Calculated properties

When a neutral H interstitial in ZnS (P42/mnm) (32-atom cell) is calculated with DFT (PBEsol), the net spin magnetisation per cell is 1 μ_B and the largest on-site spin moment is 0.203 μ_B.

We ran RPBE on a neutral O vacancy (V_O) (site 5 of 8) in ZrTi₃O₈ (Cm, monoclinic) (36-atom cell) (remark: doubtful: the moment doesn't fit the electron count, so bands are partly filled on this k-mesh) and found that its net spin magnetisation per cell is 0.667 μ_B and its largest on-site spin moment is 0.182 μ_B.